| Crystal | Space group | System | Method | Result |
|---|---|---|---|---|
| EuCuSH | P4/nmm | - | SevenNet-l3i5 (machine-learned potential) | wavenumber of the lowest-lying optical phonon at the Brillouin zone centre (negative if imaginary) 60.25 cm-1 |
| Cd2ZnSe2Te | P3m1, trigonal | - | GGA-PBEsol | wavenumber of the lowest-lying optical phonon at the Brillouin zone centre (negative if imaginary) 29.02 cm-1; energy at which optical absorption first reaches 10 per micrometre 2.215 eV; optical reflectance for 589 nm light 28.36 %; real part of the complex refractive index at 589 nm 3.227; 589 nm extinction coefficient 0.386; real part of the complex refractive index at 193 nm 1.958 |
| hexagonal close-packed ruthenium metal | - | ε_biax = +1.6% in the (0001) plane, all other strains zero | GGA-PBEsol | wavenumber of the lowest-lying optical phonon at the Brillouin zone centre (negative if imaginary) 196.7 cm-1 |
| LuFeSi | I4/mmm, tetragonal | - | PET-OMat-S (machine-learned potential) | wavenumber of the lowest-lying optical phonon at the Brillouin zone centre (negative if imaginary) 93.37 cm-1 |